With r²SCAN+rVV10, we obtain for Rb31Ga(BF4)2Br24Cl6 (space group Cmm2) a V/N of 34.9 Å³ per atom.
With hybrid DFT (HSE06), we obtain for LiAgSiS$_3$ (space group P2$_1$/c, no. 14) a calculated direct band gap of 3.91 eV.
With DD-r²SCANH with spin-orbit coupling, we obtain for CdAlSbSe (space group R3m) a minimum direct energy gap less the fundamental gap with the dielectric-dependent hybrid DD-r²SCANH of 0.00 eV.
Calculations on Ca$_2$Sc$_2$O$_5$ (space group Pnma, no. 62) with r²SCAN+rVV10 yield a ρ$_{calc}$ of 3.43 g/cm3, an E$_{hull}$ (compound itself excluded from the hull) of 97 meV per atom and an atomization energy per atom of 6.57 eV atom⁻¹.
Calculations on the (100) surface of ZrTl2 (space group P4/mmm) with DFT (r2SCAN) yield a work function Φ of 4.02 eV.
Calculations on Cr2GaGeC (space group P-6m2) with DFT (LDA) yield a heat of formation of -0.16 eV atom⁻¹.
With DFT (r2SCAN), we obtain for a neutral Pd vacancy (V$_{Pd}$) in BaPdPt$_2$ (space group R-3m, no. 166) (Pd-rich limit) an energy of formation of 0.63 eV.
With DFT (r2SCAN), we obtain for a (100)-oriented surface of Ni$_{20}$GaGe$_2$B$_6$ (space group Fm-3m, no. 225) (treated as non-magnetic) a surface energy of 2.28 J m⁻².
With DFT (r2SCAN), we obtain for CsLaAu$_2$As$_2$ (space group P6$_3$/mmc, no. 194) a ρ$_{calc}$ of 8.06 g/cm3, an E$_{hull}$ (compound itself excluded from the hull) of 4 meV per atom, an atomization energy per atom of 3.78 eV atom⁻¹ and a DOS at the Fermi level of 0.05 per eV per atom.
Calculations on monoclinic CdO6Sr2W with r²SCAN+rVV10 yield a V/N of 13.5 Å³ per atom.
Calculations on Ca$_2$MgTe$_3$ (space group Cmc2$_1$, no. 36) with r²SCAN+rVV10 yield a rigidity modulus of 27 GPa and an elastic modulus (E) of 67 GPa.
Calculations on NaCa$_3$Dy$_2$Ru$_6$Si$_6$ (space group P4mm, no. 99) with DFT (r2SCAN) yield a degree of elongation of the equilibrium particle shape of 1, a flatness of the crystal's equilibrium form of 4.51, a percentage area of the main crystallographic form in the equilibrium habit of 70 %, an average surface energy of the equilibrium crystal shape of 0.74 J m⁻², an energy of formation for a particle 5 nanometres in size of -0.588 eV atom⁻¹ and a sphericity Ψ of the equilibrium particle shape of 0.65.
Calculations on interstitial H (H$_{i}$) in SrRh$_6$As$_4$ (space group P-6m2, no. 187) with DFT (r2SCAN) yield a H binding energy (one added atom) of -0.75 eV, a volume occupied by a single inserted H atom of 4.7 Å3 and a net spin moment change of the simulation cell after inserting one hydrogen atom of 0.00 μ_B.
With DFT (r2SCAN), we obtain for a neutral O vacancy (V$_{O}$) in Sc$_3$InO$_6$ (space group R3, no. 146) a vacancy-induced change in total magnetic moment of 0.00 μ_B.
Calculations on CsRhO$_2$ (space group P6$_3$/mmc, no. 194) with DFT (r2SCAN) yield an incompressibility of 123 GPa.
With DFT (r2SCAN), we obtain for a neutral O vacancy (V$_{O}$) in HfSnO$_4$ (space group P2$_1$2$_1$2, no. 18) (O-rich limit) an energy of formation of 4.49 eV.